When ordered MgSe0.5Te0.5 [I-42d] is calculated with PET-OMAD-S (machine-learned potential), the C44 is 15.55 GPa, the Voigt-Reuss-Hill Poisson ratio ν_VRH is 0.374, the longitudinal wave speed cL in a polycrystal is 3.801 km s⁻¹, the transverse sound velocity vt of the polycrystalline aggregate is 1.703 km s⁻¹ and the Debye temperature (elastic) is 185.0 K.
We ran Stillinger-Weber (force field) on Hg3Zn4Te7 [I-4m2] and found that its C44 is 18.68 GPa, its Voigt-Reuss-Hill Poisson ratio ν_VRH is 0.340, its longitudinal wave speed cL in a polycrystal is 3.215 km s⁻¹, its transverse sound velocity vt of the polycrystalline aggregate is 1.584 km s⁻¹ and its Debye temperature (elastic) is 169.4 K.
We ran PET-MAD-S 1.6 (machine-learned potential) on potassium azide [R-3m] and found that its C44 is 4.23 GPa, its Voigt-Reuss-Hill Poisson ratio ν_VRH is 0.341, its longitudinal wave speed cL in a polycrystal is 4.036 km s⁻¹, its transverse sound velocity vt of the polycrystalline aggregate is 1.985 km s⁻¹ and its Debye temperature (elastic) is 242.1 K.
When BeZn3S4 [P-43m] is calculated with GGA-PBEsol, the C44 is 54.16 GPa, the Voigt-Reuss-Hill Poisson ratio ν_VRH is 0.294, the longitudinal wave speed cL in a polycrystal is 5.942 km s⁻¹, the transverse sound velocity vt of the polycrystalline aggregate is 3.212 km s⁻¹ and the Debye temperature (elastic) is 408.7 K.
When TiMo2AlC2 [P63/mmc] is calculated with PET-MAD-S 1.6 (machine-learned potential), the C44 is 129.0 GPa, the Voigt-Reuss-Hill Poisson ratio ν_VRH is 0.257, the longitudinal wave speed cL in a polycrystal is 7.046 km s⁻¹, the transverse sound velocity vt of the polycrystalline aggregate is 4.028 km s⁻¹ and the Debye temperature (elastic) is 578.7 K.
When In2BSb3 [P3m1] is calculated with SG4, the C44 is 19.83 GPa, the Voigt-Reuss-Hill Poisson ratio ν_VRH is 0.336, the Vickers hardness HV from an empirical formula is 2.840 GPa, the longitudinal wave speed cL in a polycrystal is 3.606 km s⁻¹, the transverse sound velocity vt of the polycrystalline aggregate is 1.791 km s⁻¹ and the Debye temperature (elastic) is 195.7 K.
We ran PET-MAD-S 1.6 (machine-learned potential) on LaLuO3 [P-6m2] and found that its C44 is 31.68 GPa, its Voigt-Reuss-Hill Poisson ratio ν_VRH is 0.330, its longitudinal wave speed cL in a polycrystal is 5.008 km s⁻¹, its transverse sound velocity vt of the polycrystalline aggregate is 2.521 km s⁻¹ and its Debye temperature (elastic) is 310.9 K.
When LaBiAl2O6 [R3] is calculated with MACE-MPA-0 (machine-learned potential), the C44 is 81.85 GPa, the Voigt-Reuss-Hill Poisson ratio ν_VRH is 0.253, the longitudinal wave speed cL in a polycrystal is 6.156 km s⁻¹, the transverse sound velocity vt of the polycrystalline aggregate is 3.538 km s⁻¹ and the Debye temperature (elastic) is 520.5 K.
We ran MACE-MPA-0 (machine-learned potential) on TaMnRu2 [P4/mmm] and found that its C44 is 137.2 GPa, its Voigt-Reuss-Hill Poisson ratio ν_VRH is 0.306, its longitudinal wave speed cL in a polycrystal is 5.659 km s⁻¹, its transverse sound velocity vt of the polycrystalline aggregate is 2.994 km s⁻¹ and its Debye temperature (elastic) is 406.1 K.
We ran PET-OMAD-S (machine-learned potential) on tungsten diboride [R-3m] and found that its C44 is 237.8 GPa, its Voigt-Reuss-Hill Poisson ratio ν_VRH is 0.214, its longitudinal wave speed cL in a polycrystal is 6.933 km s⁻¹, its transverse sound velocity vt of the polycrystalline aggregate is 4.182 km s⁻¹ and its Debye temperature (elastic) is 652.0 K.
We ran BLYP on BaLaPt2Zn2 [P-3m1] and found that its C44 is 21.41 GPa, its Voigt-Reuss-Hill Poisson ratio ν_VRH is 0.372, its longitudinal wave speed cL in a polycrystal is 3.118 km s⁻¹, its transverse sound velocity vt of the polycrystalline aggregate is 1.408 km s⁻¹ and its Debye temperature (elastic) is 159.4 K.
When LuCuGe [P63mc] is calculated with PET-MAD-S 1.6 (machine-learned potential), the C44 is 70.48 GPa, the Voigt-Reuss-Hill Poisson ratio ν_VRH is 0.271, the longitudinal wave speed cL in a polycrystal is 4.043 km s⁻¹, the transverse sound velocity vt of the polycrystalline aggregate is 2.266 km s⁻¹ and the Debye temperature (elastic) is 288.6 K.
We ran PET-OMat-S+D3(BJ) (machine-learned potential) on Na2GeMoN4 [I-4] and found that its C44 is 56.21 GPa, its Voigt-Reuss-Hill Poisson ratio ν_VRH is 0.285, its longitudinal wave speed cL in a polycrystal is 5.905 km s⁻¹, its transverse sound velocity vt of the polycrystalline aggregate is 3.238 km s⁻¹ and its Debye temperature (elastic) is 445.6 K.
We ran PET-OMat-S (machine-learned potential) on CuAl2AsSe2 [I-4m2] and found that its C44 is 41.89 GPa, its Voigt-Reuss-Hill Poisson ratio ν_VRH is 0.290, its longitudinal wave speed cL in a polycrystal is 5.009 km s⁻¹, its transverse sound velocity vt of the polycrystalline aggregate is 2.726 km s⁻¹ and its Debye temperature (elastic) is 320.1 K.
We ran PET-OMat-S (machine-learned potential) on SrMg2PtGe [I4mm] and found that its C44 is 20.22 GPa, its Voigt-Reuss-Hill Poisson ratio ν_VRH is 0.321, its longitudinal wave speed cL in a polycrystal is 3.859 km s⁻¹, its transverse sound velocity vt of the polycrystalline aggregate is 1.982 km s⁻¹ and its Debye temperature (elastic) is 232.4 K.
When Pt2Co4AlGa5 [I4/mmm] is calculated with SevenNet-l3i5 (machine-learned potential), the C44 is 52.73 GPa, the Voigt-Reuss-Hill Poisson ratio ν_VRH is 0.396, the longitudinal wave speed cL in a polycrystal is 4.725 km s⁻¹, the transverse sound velocity vt of the polycrystalline aggregate is 1.960 km s⁻¹ and the Debye temperature (elastic) is 281.1 K.
We ran PET-MAD-S 1.6 (machine-learned potential) on KLiGeF6 [P312] and found that its C44 is 18.03 GPa, its Voigt-Reuss-Hill Poisson ratio ν_VRH is 0.280, its longitudinal wave speed cL in a polycrystal is 4.327 km s⁻¹, its transverse sound velocity vt of the polycrystalline aggregate is 2.392 km s⁻¹ and its Debye temperature (elastic) is 327.0 K.
When Y3Ru2Cd [P4/mmm] is calculated with PET-OMat-S (machine-learned potential), the C44 is 28.57 GPa, the Voigt-Reuss-Hill Poisson ratio ν_VRH is 0.321, the longitudinal wave speed cL in a polycrystal is 3.962 km s⁻¹, the transverse sound velocity vt of the polycrystalline aggregate is 2.036 km s⁻¹ and the Debye temperature (elastic) is 241.7 K.
When YPt2Al [R-3m] is calculated with PET-MAD-S 1.6 (machine-learned potential), the C44 is 39.23 GPa, the Voigt-Reuss-Hill Poisson ratio ν_VRH is 0.321, the longitudinal wave speed cL in a polycrystal is 4.022 km s⁻¹, the transverse sound velocity vt of the polycrystalline aggregate is 2.064 km s⁻¹ and the Debye temperature (elastic) is 257.7 K.
We ran GGA-PBEsol on α-aluminium trifluoride and found that its C44 is 74.05 GPa, its frequency of the highest optical mode at Γ in the computed cell is 694.1 cm-1, its longitudinal wave speed cL in a polycrystal is 6.274 km s⁻¹, its transverse sound velocity vt of the polycrystalline aggregate is 4.452 km s⁻¹ and its Debye temperature (elastic) is 645.0 K.
We ran MACE-MPA-0 (machine-learned potential) on Hg4S2SeTe [I-42m] and found that its C44 is 16.35 GPa, its Voigt-Reuss-Hill Poisson ratio ν_VRH is 0.360, its longitudinal wave speed cL in a polycrystal is 2.811 km s⁻¹, its transverse sound velocity vt of the polycrystalline aggregate is 1.313 km s⁻¹ and its Debye temperature (elastic) is 140.8 K.
We ran GGA-PBEsol on Hg4ZnS3Se2 [R3m] and found that its C44 is 14.80 GPa, its Voigt-Reuss-Hill Poisson ratio ν_VRH is 0.369, its longitudinal wave speed cL in a polycrystal is 3.327 km s⁻¹, its transverse sound velocity vt of the polycrystalline aggregate is 1.517 km s⁻¹ and its Debye temperature (elastic) is 173.2 K.
We ran SevenNet-l3i5 (machine-learned potential) on Lu2BiTe [R-3m] and found that its C44 is 37.41 GPa, its Voigt-Reuss-Hill Poisson ratio ν_VRH is 0.318, its longitudinal wave speed cL in a polycrystal is 2.757 km s⁻¹, its transverse sound velocity vt of the polycrystalline aggregate is 1.426 km s⁻¹ and its Debye temperature (elastic) is 154.0 K.
We ran SevenNet-l3i5 (machine-learned potential) on K2NaOI [P4/mmm] and found that its C44 is 15.87 GPa, its Voigt-Reuss-Hill Poisson ratio ν_VRH is 0.186, its longitudinal wave speed cL in a polycrystal is 3.409 km s⁻¹, its transverse sound velocity vt of the polycrystalline aggregate is 2.117 km s⁻¹ and its Debye temperature (elastic) is 228.3 K.
When NbRh2Al3 [P4/mmm] is calculated with PET-MAD-S 1.6 (machine-learned potential), the C44 is 115.0 GPa, the Voigt-Reuss-Hill Poisson ratio ν_VRH is 0.272, the longitudinal wave speed cL in a polycrystal is 6.266 km s⁻¹, the transverse sound velocity vt of the polycrystalline aggregate is 3.505 km s⁻¹ and the Debye temperature (elastic) is 477.2 K.
When GaVO4 [I41/a] is calculated with PET-MAD-S 1.6 (machine-learned potential), the C44 is 25.75 GPa, the Voigt-Reuss-Hill Poisson ratio ν_VRH is 0.245, the longitudinal wave speed cL in a polycrystal is 4.673 km s⁻¹, the transverse sound velocity vt of the polycrystalline aggregate is 2.716 km s⁻¹ and the Debye temperature (elastic) is 388.3 K.
When Ba3Hf2ZrO9 [P-3m1] is calculated with SevenNet-0 (machine-learned potential), the C44 is 99.36 GPa, the Voigt-Reuss-Hill Poisson ratio ν_VRH is 0.252, the longitudinal wave speed cL in a polycrystal is 6.202 km s⁻¹, the transverse sound velocity vt of the polycrystalline aggregate is 3.570 km s⁻¹ and the Debye temperature (elastic) is 478.3 K.
When ZrNbMo [P3m1] is calculated with PET-OMAD-S (machine-learned potential), the C44 is 60.32 GPa, the Voigt-Reuss-Hill Poisson ratio ν_VRH is 0.364, the longitudinal wave speed cL in a polycrystal is 4.836 km s⁻¹, the transverse sound velocity vt of the polycrystalline aggregate is 2.237 km s⁻¹ and the Debye temperature (elastic) is 287.2 K.
We ran PET-OMAD-S (machine-learned potential) on LiCa2NTe [P4/mmm] and found that its C44 is 49.69 GPa, its Voigt-Reuss-Hill Poisson ratio ν_VRH is 0.180, its longitudinal wave speed cL in a polycrystal is 5.485 km s⁻¹, its transverse sound velocity vt of the polycrystalline aggregate is 3.427 km s⁻¹ and its Debye temperature (elastic) is 416.7 K.
When Fe4Co5 [I4/mmm] is calculated with r²SCAN (remark: doubtful: it relaxed to a cell whose proportions differ from the given one's by over 8%), the C44 is 76.43 GPa and the largest local spin magnetic moment μ_spin is 2.969 μB.
We ran MACE-MPA-0 (machine-learned potential) on MnIr8 [I4/mmm] and found that its C44 is 227.9 GPa, its Voigt-Reuss-Hill Poisson ratio ν_VRH is 0.261, its longitudinal wave speed cL in a polycrystal is 5.496 km s⁻¹, its transverse sound velocity vt of the polycrystalline aggregate is 3.127 km s⁻¹ and its Debye temperature (elastic) is 426.9 K.
In the lab, CuInS2 (I-42d) shows a Debye temperature of 264 K (bulk). When chalcopyrite CuInS2 [I-42d] is calculated with GGA-PBEsol, the C44 is 38.68 GPa, the Voigt-Reuss-Hill Poisson ratio ν_VRH is 0.343, the longitudinal wave speed cL in a polycrystal is 4.790 km s⁻¹, the transverse sound velocity vt of the polycrystalline aggregate is 2.341 km s⁻¹ and the Debye temperature (elastic) is 284.7 K.